Crystal; System; Method; Remark; Shortest Si–Ru bond length between adsorbate and surface [Å]; Shortest bond from adsorbate Si to surface Si [Å]; Shortest H–Ru bond length between adsorbate and surface [Å]; d_max(C-N) within the adsorbate [Å]; N–Si bond distance in the adsorbate [Å]; d_max(Si-H) within the adsorbate [Å]
SiH3N(CH3)2 on F-precovered (12.3 F/nm²) Ru/Si-terminated CsCl-type RuSi(110); lateral cell area: 0.97 nm²; rev-vdW-DF2; "the surface itself rearranges; the layer rearranges into a lower form than its reference; an adsorbed state may be short-lived; it may split as it lands; the layer has a lower arrangement that the search missed; may include a further rebuilding of the surface"; 2.43; 2.90; 1.64; 1.46; 1.72; 1.83